Crystal, Symmetry, System, Theory, Mean density of states in a window of roughly ±0.2 eV centred on E_F [states/eV per atom]
hexagonal HfMoN2(11-20), "P-6m2, no. 187", d_slab = 7.3 Å, PBEsol, 0.549